Simulation summary

## BaSrAgBi (F-43m)
GW (G0W0 from r2SCAN) results
theoretical smallest direct gap: 0.812 eV

## KCuS (P6_3/mmc)
HSE06 results
theoretical smallest direct gap: 1.640 eV